K2PbO2 in P-1, (001) surface, ending in K over Pb; r²SCAN; E_CBM − ESS (lowest unoccupied surface state): 0.51 eV; mean in-plane tensile surface stress: 0.3 N/m
α-SnSe, (011)-oriented surface, top layer Se, then Sn; r2SCAN+rVV10; E_CBM − ESS (lowest unoccupied surface state): 0.12 eV; mean in-plane tensile surface stress: 0.2 N/m
Pb2(HF2)(PF6)F2 in No. 2, (101)-oriented surface, top layer Pb, then F; r2SCAN+rVV10; E_CBM − ESS (lowest unoccupied surface state): 0.15 eV; mean in-plane tensile surface stress: -0.1 N/m
Ba3Ga2ZrO8 in No. 164, (11-22)-oriented surface, top layer Ga, then BaO; r²SCAN; E_CBM − ESS (lowest unoccupied surface state): 1.02 eV; mean in-plane tensile surface stress: 0.3 N/m
BaSeF6 in No. 166, (01-12)-oriented surface, top layer F, then 2 F; r²SCAN; E_CBM − ESS (lowest unoccupied surface state): 0.14 eV; mean in-plane tensile surface stress: 1.1 N/m
RbGdTe4 in P4/nbm, (101) surface, ending in Te over Te and RbGd; r2SCAN+rVV10; E_CBM − ESS (lowest unoccupied surface state): 0.29 eV; mean in-plane tensile surface stress: 0.0 N/m
PdHfF6 in R-3, (01-12) surface, ending in F over 2 F; r²SCAN; E_CBM − ESS (lowest unoccupied surface state): 0.90 eV; mean in-plane tensile surface stress: 0.1 N/m
Te2SO7 in No. 31, (100)-oriented surface, top layer O, then Te; r2SCAN+rVV10; E_CBM − ESS (lowest unoccupied surface state): 0.53 eV; mean in-plane tensile surface stress: 0.5 N/m
LaIrO3 in No. 62, (100)-oriented surface, top layer 2 O, then La; r²SCAN; E_CBM − ESS (lowest unoccupied surface state): 0.69 eV; mean in-plane tensile surface stress: 1.9 N/m
Co2Mn3O8 in No. 31, (100)-oriented surface, top layer Mn (out of MnO), then O (out of MnO) and O; r2SCAN+U; E_CBM − ESS (lowest unoccupied surface state): 0.49 eV; mean in-plane tensile surface stress: 0.1 N/m
Co2(TeO3)F2 in Pnma, (010) surface, ending in half a plane of TeO over O; r2SCAN+U; E_CBM − ESS (lowest unoccupied surface state): 0.27 eV; mean in-plane tensile surface stress: 1.1 N/m
Ba3In2O5F2 in No. 139, (100)-oriented surface, top layer Ba3In2O5F2, then Ba3In2O5F2; r²SCAN; E_CBM − ESS (lowest unoccupied surface state): 1.03 eV; mean in-plane tensile surface stress: 1.2 N/m
CaZn2N2 in P-3m1, (01-11) surface, ending in N over CaZn2; r²SCAN; E_CBM − ESS (lowest unoccupied surface state): 0.49 eV; mean in-plane tensile surface stress: 0.8 N/m
CuMg4O5 in No. 12, (60-1)-oriented surface, top layer CuMg4O5, then CuMg4O5; r²SCAN; E_CBM − ESS (lowest unoccupied surface state): 0.58 eV; mean in-plane tensile surface stress: 5.2 N/m
WO3 in No. 57, (100)-oriented surface, top layer half a layer of O, then W; r²SCAN; E_CBM − ESS (lowest unoccupied surface state): 0.25 eV; mean in-plane tensile surface stress: 2.9 N/m
CaMg2N2 in No. 164, (10-12)-oriented surface, top layer half a layer of Ca, then Mg; r²SCAN; E_CBM − ESS (lowest unoccupied surface state): 1.54 eV; mean in-plane tensile surface stress: 0.8 N/m
MgBeO2 in No. 33, (010)-oriented surface, top layer O, then MgBe; r²SCAN; E_CBM − ESS (lowest unoccupied surface state): 0.63 eV; mean in-plane tensile surface stress: 0.2 N/m
GaAl4Sb5 in No. 44, (010)-oriented surface, top layer AlSb, then AlSb and GaSb; r2SCAN+rVV10; E_CBM − ESS (lowest unoccupied surface state): 0.41 eV; mean in-plane tensile surface stress: 0.6 N/m
RhTaO4 in No. 109, (110)-oriented surface, top layer 2 O, then RhTa; r²SCAN; E_CBM − ESS (lowest unoccupied surface state): 0.49 eV; mean in-plane tensile surface stress: 0.1 N/m
Ni2Ge3O8 in No. 12, (001)-oriented surface, top layer half a layer of Ge, then O; r2SCAN+U; E_CBM − ESS (lowest unoccupied surface state): 0.15 eV; mean in-plane tensile surface stress: -4.9 N/m
wurtzite-derived Mg2SbN3 in Cmc21, (110) surface, ending in MgSbN2 over MgN; r²SCAN; E_CBM − ESS (lowest unoccupied surface state): 0.34 eV; mean in-plane tensile surface stress: -0.6 N/m
CuAs2O6 in C2/c, (100) surface, ending in half a plane of Cu over O; r²SCAN; E_CBM − ESS (lowest unoccupied surface state): 0.39 eV; mean in-plane tensile surface stress: -0.8 N/m
YCuOSe in No. 129, (001)-oriented surface, top layer half a layer of Cu, then Se; r²SCAN; E_CBM − ESS (lowest unoccupied surface state): 0.67 eV; mean in-plane tensile surface stress: -1.6 N/m
Ca10(PO4)6Te in No. 147, (10-11)-oriented surface, top layer O (out of CaO2), then Ca (out of CaO), O (out of CaO), O, PO, CaO (out of CaO2) and PO2; r²SCAN; E_CBM − ESS (lowest unoccupied surface state): 0.23 eV; mean in-plane tensile surface stress: 0.5 N/m
Ca2Fe(PO4)2·4H2O in No. 2, (100)-oriented surface, top layer O, then H; r2SCAN+U; E_CBM − ESS (lowest unoccupied surface state): 0.12 eV; mean in-plane tensile surface stress: 0.9 N/m
BaIn2As2 in No. 10, (10-1)-oriented surface, top layer half a layer of Ba, then Ba; r2SCAN+rVV10; E_CBM − ESS (lowest unoccupied surface state): 0.16 eV; mean in-plane tensile surface stress: -0.1 N/m
MnCrF4 in P21/c, (010) surface, ending in F over F and MnCr; r2SCAN+U; E_CBM − ESS (lowest unoccupied surface state): 0.25 eV; mean in-plane tensile surface stress: 1.9 N/m
Sr2CaBN3 in No. 123, (100)-oriented surface, top layer half a layer of Sr2N, then CaBN2; r²SCAN (remark: The ionisation energy lies outside the usual range, so it may be wrong); E_CBM − ESS (lowest unoccupied surface state): 0.95 eV; mean in-plane tensile surface stress: 0.4 N/m
PbZrO3 in No. 38, (010)-oriented surface, top layer O, then PbZrO; r²SCAN; E_CBM − ESS (lowest unoccupied surface state): 0.74 eV; mean in-plane tensile surface stress: 0.6 N/m
Y2SiO4S in No. 57, (011)-oriented surface, top layer O, then S; r²SCAN; E_CBM − ESS (lowest unoccupied surface state): 0.38 eV; mean in-plane tensile surface stress: 2.3 N/m
Sc2ZrMoO8 in Cmmm, (010) surface, ending in 2 O over Sc2ZrMoO4; r²SCAN; E_CBM − ESS (lowest unoccupied surface state): 0.12 eV; mean in-plane tensile surface stress: 0.9 N/m
MnB4O7 in No. 63, (110)-oriented surface, top layer B, then O; r2SCAN+U; E_CBM − ESS (lowest unoccupied surface state): 1.22 eV; mean in-plane tensile surface stress: 2.0 N/m